DFT results

A C atom (in C10H31N5Ta; bonded to 3 H and N; one of 10 alike) of reacted Ta(NMe2)5 (turned into C10H31N5Ta (with H from the slab, on O)) on amorphous SiO2 with 4.1 OH per nm² (coverage 0.69 per nm²) was studied in r2SCAN+rVV10 (remark: one small patch, and a learned potential made the glass; the surface is metastable, as it has a lower form; other products may be lower), where its min. C-H bond distance equals 1.09 Å, its longest C–H bond length equals 1.10 Å, its C-N bond distance equals 1.45 Å and its perpendicular height above the outermost heavy atom of the adsorbate-free substrate equals 3.3 Å.
the (10-10)-oriented 180° domain wall in Al0.926Zn0.037Hf0.037N with the wurtzite structure (zigzag inversion domain boundary (IDB*), single random configuration of 216 sites) was studied in PBEsol on r2SCAN+rVV10 geometries (remark: not checked against measurements), where its EDW equals 228 mJ/m² and its average barrier to domain-wall displacement by one step with the wall constrained to stay planar equals 446 mJ/m².
Within r2SCAN+rVV10, initially bare anatase TiO2(101), after replacing 5.2 O per nm² by S (simulation cell with a 1.16 nm² cross-section parallel to the surface) is found to have a Q_Bader (mean) of added S bound to 2 Ti of -0.84 e and an average S-Ti distance for added S with 2 bonded Ti neighbors of 2.302 Å.
the gas-phase dissociation i-C3F7 → CF3CF + CF3 (parent molecule: heptafluoroisopropyl radical) was studied in PBE0-D3(BJ)//ωB97X-D3(BJ) (remark: not checked against measurements), where its D_0 equals 3.90 eV.
Within r2SCAN meta-GGA, an O atom (bonded to 1 In and 2 Ga at 1.85 to 2.15 Å) in amorphous In-Ga oxide (In:Ga = 1:1) (defect-free, quenched sample 3) (remark: such values missed their lab check; a learned potential made the glass) is found to have a ¹⁷O C_Q of 4.08 MHz and a η (EFG) of 0.17.
Within r2SCAN on r2SCAN+rVV10 geometries, an N atom (bonded to 2 C and Zr) of intact adsorbed Zr(NEtMe)4 on clean MgO(100) (surface coverage 0.71 nm⁻²) is found to have a ground-state Bader charge of N of -1.27 e, a Bader charge of N with the core hole (hole charge included) of -1.21 e and an adsorbate's uptake of Bader electrons in response to core ionisation (overstates the charge transfer) of 0.16.
Within B2GP-PLYP-D3(BJ)//ωB97X-D3(BJ), gaseous FeOBr2 (name: dibromooxoiron) (remark: not checked against measurements) is found to have an E(neutral) − E(anion) at the anion's equilibrium geometry of 4.61 eV.
Within DFT (PBEsol), Si_Pt–V_Pt defect complex in Pt2Si (I4/mmm) (remark: not checked against measurements) is found to have an E_bind for Pt vacancy and Si on Pt's site (energy cost of separating the pair) of 0.40 eV.
The reaction Ga(CH3)2* + F* + Al(CH3)3(g) → Ga(CH3)3* + AlF(CH3)2(g) at a top Ga atom (originally bonded to 3 N and 3 F) on GaN(0001), with three F for every four top Ga atoms (simulation cell with a 1.40 nm² cross-section parallel to the surface) was studied in HSE06-D3(BJ)//r2SCAN+rVV10 (remark: not checked against measurements; a state may be metastable; the polar slab has an unscreened field), where its reaction energy of ligand uptake equals -0.38 eV.
A Si-on-Zn substitution (Si_Zn) in wurtzite ZnO (P63mc) was studied in r2SCAN meta-GGA, where its QTAIM charge of the Si atom with the defect in the +2 charge state equals 3.30 e.
Within B3LYP-D4/C-PCM, the third intermediate in the aqueous cleavage of the Si-N bond of Si(OH)3-N(SiH3)2 (a cluster model of silicon nitride) by two HF (3 further explicit waters, etchant at 1 mol/L, its parts already together, associative path; at this point: adduct) is found to have a Si-N bond distance (bond to the leaving group) of 1.992 Å, a new-bond length d(Si–F) of 1.632 Å and a ∠(new bond, bond to LG) of 88 degrees.
Within RPBE//rev-vdW-DF2, the elementary step CH3CH2CH2* → CH3CH2CH* + H* on the N-terminated (10-11) surface of ε-phase TaN is found to have an activation energy from the adsorbed reactant of 0.81 eV.
A C-on-Cd substitution (C_Cd) in wurtzite CdS (P63mc) was studied in DD-RSH-CAM, where its nearest-neighbour C–S distance, charge state +2 equals 1.71 Å, its Δr(C) from the lattice site, q = +2 equals 0.95 Å, its nearest-neighbour C–S distance, charge state +1 equals 1.76 Å, its Δr(C) from the lattice site, q = +1 equals 0.88 Å, its nearest-neighbour C–S distance, charge state 0 equals 1.75 Å and its Δr(C) from the lattice site, q = 0 equals 0.97 Å.
Within r2SCAN with half a core hole, an O atom (neighbours Zn at 2.04 Å (which has 4 O), Zn at 2.04 Å (5 O), In at 2.11 Å (6 O), In at 2.21 Å (6 O)) in amorphous In-Zn oxide (In:Zn = 1:3) (defect-free, quenched sample 2, 1 eV broadening, energy scale calibrated to ZnO's measured peak) (remark: such values missed their lab check; a learned potential made the glass) is found to have an O K-edge onset energy (σ = 0.25 Mb) of 531.52 eV, a spectral centroid Ec of the oxygen K-edge absorption in the range 528 to 548 eV of 538.38 eV, an oxygen K-edge absorption peak energy (1st of 2 peaks) of 533.6 eV and an O K-edge absorption peak energy (2nd of 2 peaks) of 538.8 eV.
the reaction CH3NH* → CH3* + NH* on Co(0001) was studied in rev-vdW-DF2, where its TS C···N distance (bond cleavage) equals 1.92 Å, its magnitude of the TS imaginary frequency with the slab atoms held fixed equals 575 cm^-1, its transition-state net Bader charge of the adsorbate equals -0.55 e and its ZPE difference between transition state and initial state equals -0.11 eV.
Within HSE06 hybrid DFT, Ti interstitial impurity inside a free-standing trigonal-prismatic (2H) MoSe2 monolayer (remark: the same atoms are lower as another defect; not checked against measurements) is found to have a formation energy of the neutral defect relative to hcp Ti of 2.26 eV.
Within HSE06-D3(BJ)//r2SCAN+rVV10, the ligand transfer F* + SiCl4 → Cl* + SiFCl3, which hands Cl to a top Al atom (originally bonded to 6 F; already with 1 Cl in place of as many F) on 6-fold site of α-AlF3(01-12) (simulation cell with a 1.92 nm² cross-section parallel to the surface) (remark: r2SCAN+rVV10 missed its lab check on barriers; the product has a lower form) is found to have an overall barrier including desorption (largest rise from any state to a later one) of 2.20 eV.
Within DFT-LDA, polar orthorhombic (Pca21) Hf0.5Zr0.5O2 ((111) film at 0% biaxial strain, one quasi-random Hf16Zr16O64 cell, single domain, axis 1 the long one and 3 along the polarization as counted from fluorite) (remark: not checked against measurements) is found to have an effective piezoelectric coefficient d33,f of a clamped film along the film normal of -1.77 pm/V.
Within PBEsol ΔSCF on r2SCAN+rVV10 geometries, an N atom (bonded to 2 C and Ta; N-C 1.45 to 1.47 Å, N-Ta 2.06 Å) of intact adsorbed Ta(NMe2)5 on clean (111) surface of iridium (surface coverage 0.98 nm⁻²) (remark: its lab check passed, but had no case like this; partly dissociated, with a bond stretched by over 18%) is found to have a BE(N 1s) relative to the Fermi edge with single-line experimental calibration of 397.94 eV.
Within r2SCAN meta-GGA, Zr-doped wurtzite AlN with Zr on 6.25% of cation sites and charge-compensating vacancies on 2.08% of cation sites (film orientation (0001), -3% biaxial strain, single quasi-random Al44Zr3N48 supercell, mono-domain) (remark: not checked against measurements) is found to have a stiffness matrix element C11 of 413 GPa, a stiffness matrix element C12 of 178 GPa, a stiffness matrix element C13 of 122 GPa, a stiffness matrix element C33 of 363 GPa and a stiffness matrix element C44 of 98 GPa.
the gas-phase dissociation AlMe2(CH2SiMe3) → AlMe2 + CH2SiMe3 was studied in ωB97M-V//ωB97X-D3(BJ) (remark: not checked against measurements), where its D_0 equals 3.71 eV.
Within HSE06 hybrid DFT, a near-interface N dangling bond back-bonded to three Ga atoms in Al2SiO5/GaN(0001) (1.0 Å into the GaN from interface 2, the N face, (000-1), of GaN against Al2SiO5, total charge 0, reaction: N• + H2 → N-H + H) (remark: one path at one site in one model; not checked against measurements) is found to have an initial-state energy on the reaction path, measured from the bare neutral dangling bond and isolated H2 of 0.19 eV, an ETS relative to neutral DB + H2(g) of 0.43 eV, an energy of the final state with respect to the neutral dangling bond plus free H2 of -0.24 eV and a ΔE_rxn (separated reactants → separated products) of -0.33 eV.
Within HSE06 hybrid DFT, wurtzite GaN co-doped with Mg (25% of cation sites) and Sn (25% of cation sites) (fully relaxed Ga24Mg12Sn12N48 supercell, one special quasi-random structure) (remark: not checked against measurements) is found to have a piezoelectrically stiffened longitudinal sound velocity along the c axis of 7.33 km/s.
Within transition-state theory on r2SCAN+rVV10, the reaction Si2H6(g) → Si2H5* + H* (dissociative adsorption) at the two atoms of one dimer (bare Si and bare Si) on clean Si(001)-2×1 with one P atom at the nearest top-layer site of the same type, not bonded to the site (cell cross-section 2.36 nm² parallel to the surface) (remark: this method missed its lab check on barriers) is found to have a lg(r/s⁻¹) per free surface site, gas → TS, 1 Torr, 400 °C of 3.8, a lg(r/s⁻¹) per free surface site, gas → TS, 1 Torr, 600 °C of 3.2, a lg(r/s⁻¹) per free surface site, gas → TS, 1 Torr, 800 °C of 2.9, a lg(r/s⁻¹) per free surface site, gas → TS, 1 Torr, 1000 °C of 2.7, a base-10 logarithm of the rate constant (s⁻¹) at 400 °C, with the adsorbed state as the initial state of 10.0 and a base-10 logarithm of the rate constant (s⁻¹) at 600 °C, with the adsorbed state as the initial state of 10.3.